Computed values

Within r²SCAN, InGa2AlSb4 (No. 12) is found to have an electronic density of states near the Fermi level (within about 0.2 eV) of 0.479 states/eV per atom. Within GGA-PBEsol, LuCuIn3 (No. 107) is found to have an electronic density of states near the Fermi level (within about 0.2 eV) of 0.251 states/eV per atom, an isotropic shear modulus μ (Hill approximation) of 32.07 GPa, a VRH Young's modulus of 83.72 GPa, a C11 of 113.4 GPa, a C12 of 58.14 GPa and a C13 of 43.87 GPa. Within r²SCAN, Pd5Pt (No. 123) is found to have an electronic density of states near the Fermi level (within about 0.2 eV) of 2.049 states/eV per atom, an isotropic shear modulus μ (Hill approximation) of 43.41 GPa, a VRH Young's modulus of 121.4 GPa, a C11 of 272.2 GPa, a C12 of 141.9 GPa and a C13 of 183.2 GPa. SrMg6Al2 (No. 123) was studied in PBEsol+D3(BJ), where its electronic density of states near the Fermi level (within about 0.2 eV) equals 0.399 states/eV per atom. Within r2SCAN-L, Ru2AuAl3 (No. 65) is found to have an electronic density of states near the Fermi level (within about 0.2 eV) of 0.217 states/eV per atom. Fe2CoPd (No. 65) was studied in GGA-PBEsol, where its electronic density of states near the Fermi level (within about 0.2 eV) equals 0.809 states/eV per atom, its average band velocity magnitude at E_F equals 3.164 10⁵ m/s, its degree of spin polarisation around E_F equals -62.92 %, its isotropic shear modulus μ (Hill approximation) equals 81.99 GPa, its VRH Young's modulus equals 217.0 GPa and its max. atomic spin moment m_s equals 2.726 μB. Zr2AgAl (No. 139) was studied in HSE, where its electronic density of states near the Fermi level (within about 0.2 eV) equals 0.657 states/eV per atom and its average band velocity magnitude at E_F equals 4.636 10⁵ m/s. Within BEEF-vdW, Al3N2As (No. 156) is found to have an electronic density of states near the Fermi level (within about 0.2 eV) of 0.171 states/eV per atom.